Computed values

## S solute at the 52.2° asymmetric (3 -4 0)/(2 -11 10) boundary, Σ75, in FCC Cu, lowest arrangement found, 2.09 solute atoms per nm²
DFT (r2SCAN) results
remark: the solute changed the boundary's structure
shortest S-Cu contact: 2.25 Å
avg. Bader charge (S solutes): -0.79 e
mean Voronoi cell volume of solute S: 12.4 Å³